First-principles data

alpha-strontium metatantalate, point defect Na_Sr, 1 of 4 replaced
functional: PBEsol
net spin moment of the cell: 0.999 μB
largest spin moment on one atom: 0.111 μB

pyrite-type SiN2, point defect Ag_Si, 1 of 16 replaced
functional: PBEsol+SOC
net spin moment of the cell: 0.999 μB
largest spin moment on one atom: 0.290 μB
largest orbital moment on one atom, in size: 0.014 μB